DFT results

When O4 Ta1 W1 (space group #113) is calculated with r²SCAN, the phonon-limited in-plane resistivity ρab at 300 K is 39.70 μΩ-cm, the c-axis ρe-ph at 300 K is 164.3 μΩ-cm, the electron-phonon coupling strength λ is 0.393 and the conduction-electron mean free path at 300 K is 4.349 nm.